## (001) Ge₂Hf₂NbTa surface (Immm), 14.7-Å-thick slab
rev-vdW-DF2 results
mean density of states in a window of roughly ±0.2 eV centred on E_F: 0.566 states/eV per atom

## HfNiGe2 (Pmn21)
BLYP results
mean density of states in a window of roughly ±0.2 eV centred on E_F: 0.406 states/eV per atom

## (001) Pt surface, 9.8-Å-thick slab
PBEsol results
mean density of states in a window of roughly ±0.2 eV centred on E_F: 1.778 states/eV per atom

## (10-10) IrRh₂Sc₃Sn₃ surface (P-62m), 19.2-Å-thick slab
HSE06 results
mean density of states in a window of roughly ±0.2 eV centred on E_F: 0.524 states/eV per atom

## AlPdY₄Zn₂, (10-10) film, ~7 Å thick ({211} of the parent cubic lattice), outermost Al replaced by In
HSE06 results
mean density of states in a window of roughly ±0.2 eV centred on E_F: 0.659 states/eV per atom

## Y3Au5 (P-62m), (10-10) surface, 6.3 Å film
N12 results
mean density of states in a window of roughly ±0.2 eV centred on E_F: 0.736 states/eV per atom

## (11-20) CoNi₂PtSi₅ surface (P3m1), 3.7-Å-thick slab
r²SCAN results
mean density of states in a window of roughly ±0.2 eV centred on E_F: 0.313 states/eV per atom
spin polarization near the Fermi level: -4.35 %
largest local magnetic moment (spin contribution): 1.589 μB

## (100) Al₇Co₂Fe₂ surface (C2/m), 8.9-Å-thick slab
MVS results
mean density of states in a window of roughly ±0.2 eV centred on E_F: 0.463 states/eV per atom
largest local magnetic moment (spin contribution): 3.175 μB

## AlMg₂Zn₂, (100) film, ~13 Å thick, indexed on the ordered crystal's axes, outermost Mg replaced by Pb
HISS results
remark: doubtful
mean density of states in a window of roughly ±0.2 eV centred on E_F: 0.324 states/eV per atom

## CaSn2Bi2 (Cmcm), (001) surface, 9.2 Å film
PBEsol results
mean density of states in a window of roughly ±0.2 eV centred on E_F: 0.472 states/eV per atom

## YAgSi (Pnma), (100) surface, 14.1 Å film
r²SCAN results
mean density of states in a window of roughly ±0.2 eV centred on E_F: 0.331 states/eV per atom

## HfPdNiAl (P-6m2), (11-20) surface, 8.3 Å film
HISS results
mean density of states in a window of roughly ±0.2 eV centred on E_F: 0.369 states/eV per atom

## (110) AlCoIrTi surface (P4mm), 8.5-Å-thick slab
SG4 results
mean density of states in a window of roughly ±0.2 eV centred on E_F: 0.387 states/eV per atom

## Hf2NbAl (Cmcm), (010) surface, 4.9 Å film
r²SCAN results
mean density of states in a window of roughly ±0.2 eV centred on E_F: 0.678 states/eV per atom

## Pt₄V (I4/m)
rMS-RPBEl results
mean density of states in a window of roughly ±0.2 eV centred on E_F: 1.192 states/eV per atom

## AuV (P2₁/m)
HSE06 results
mean density of states in a window of roughly ±0.2 eV centred on E_F: 0.591 states/eV per atom
mean magnitude of the group velocity on the Fermi surface: 4.758 10⁵ m/s

## W2N3 (P63/mmc), sheet, 3 layers
HSE12s results
mean density of states in a window of roughly ±0.2 eV centred on E_F: 0.287 states/eV per atom

## (110) CuInMgTi surface (P4mm), 8.5-Å-thick slab
BEEF-vdW results
mean density of states in a window of roughly ±0.2 eV centred on E_F: 0.960 states/eV per atom

## (100) AgNi₂Sn surface (Ama2), 4.4-Å-thick slab
HSE06 results
mean density of states in a window of roughly ±0.2 eV centred on E_F: 0.405 states/eV per atom

## AlCaF₆ (Fm-3m)
r2SCAN+D4 results
mean density of states in a window of roughly ±0.2 eV centred on E_F: 1.411 states/eV per atom

## (11-20) WC-type SeZr surface, 15.9-Å-thick slab
PBEsol results
mean density of states in a window of roughly ±0.2 eV centred on E_F: 0.624 states/eV per atom

## Rh₃Sn₄, (100) film, ca. 12 Å thick, outermost rhodium exchanged for copper
HISS results
mean density of states in a window of roughly ±0.2 eV centred on E_F: 0.440 states/eV per atom

## (001) NbPtSi surface (Pnma), 11.0-Å-thick slab
r2SCAN+rVV10 results
mean density of states in a window of roughly ±0.2 eV centred on E_F: 0.615 states/eV per atom

## (100) Bi₂CuU surface (P4/nmm), 4.5-Å-thick slab
mTASK results
remark: not the ground state
mean density of states in a window of roughly ±0.2 eV centred on E_F: 0.251 states/eV per atom
spin polarization near the Fermi level: 75.40 %
largest local magnetic moment (spin contribution): 2.830 μB